{"compound": "Pt2Pd3", "space_group": "I4/mmm", "system": "+1.5% biaxial strain in the (110) plane", "method": "HSE06", "remark": "without LO-TO splitting", "maximum zone-center phonon frequency (no LO-TO splitting) [cm^-1]": 199}